First-principles data

Crystal & Symmetry & Functional & Result \\
\hline
IrRh$_3$La$_2$P$_4$ & P$\bar{4}$m2, No. 115 & r2SCAN & average Bader volume of La 19.3 Å3; average Bader volume of Rh 16.5 Å3; average Bader volume of Ir 19.3 Å3; average Bader volume of P 15.4 Å3 \\
Ba2LaFeO6 & Fm-3m & r2SCAN+U & band-gap shift per unit pressure 44.8 meV/GPa; calculated slope of E$_g$ versus the natural logarithm of volume -5.87 eV; calculated hydrostatic deformation potential of the lowest direct gap (dE/d ln V) -5.87 eV; volume scaling exponent of the magnetic moment 0.67; modulus of hydrostatic compression 131 GPa \\